{"formula": "cubic HfFe4Al", "sg": "F-43m", "case": "neutral Hf on the Al site (Hf_Al), 24-atom simulation cell", "xc": "r²SCAN", "density of states N(E) averaged over approximately E_F ± 0.4 eV [states/eV per atom]": 0.624, "electron spin polarization in an energy window around E_F [%]": -9.71, "total magnetization of the cell [μ_B]": 29.23, "maximum atom-resolved spin moment [μ_B]": 2.263}
{"formula": "orthorhombic manganese monoboride(100) surface", "sg": "Cmcm", "case": "5.8 Å thick film", "xc": "PBEsol+DMFT", "largest persistent d-electron local moment in the paramagnet [μ_B]": 3.439, "maximum short-time (τ = 0) d-shell moment [μ_B]": 3.619}
{"formula": "delta-Al3Ni2", "xc": "LDA", "remark": "doubtful: it includes the strain energy of another functional's geometry", "formation energy [eV/atom]": -0.66, "experiment": "formation enthalpy = -67.5 kcal/mol (298 K)"}
{"formula": "tetragonal NiPt", "sg": "I4_1/amd", "xc": "PBEsol", "calculated bandgap [eV]": 0.00, "experiment": "Pt0.5Ni0.5 (alloy, disordered fcc, Fm-3m): band gap = 0 eV (a metal, no gap)"}
{"formula": "NaFeS2O8", "sg": "C2/m", "xc": "r²SCAN", "remark": "not the ground state", "calculated max. energy gap near E_F [eV]": 1.587, "calculated E_LUMO − E_HOMO [eV]": 1.587}
{"formula": "cubic Rb2KCoH6(110) surface", "sg": "Fm-3m", "case": "5.9 Å thick film", "xc": "HISS", "electron affinity (EA) [eV]": 1.12}
{"formula": "CdIrAlSn", "sg": "Cmc21", "xc": "PET-MAD-S 1.6 (machine-learned potential)", "bulk modulus B_0 [GPa]": 103}
{"formula": "tetragonal NbRhAu(110) surface", "sg": "I4mm", "case": "4.7 Å thick film", "xc": "HSE06", "remark": "doubtful: it includes the strain energy of another functional's geometry", "surface formation energy [J m⁻²]": 1.59}